low-density non-crystalline InGaZnO4 (mass density 5.53 g/cm³), O atom (bonded to 1 In and 2 Ga at 1.84 to 2.18 Å) (the higher in coupling of 2 such), defect-free, quenched sample 4 | HSE06 on r2SCAN geometries (remark: such values missed their lab check; a learned potential made the glass) | quadrupole coupling C_Q of ¹⁷O 5.96 MHz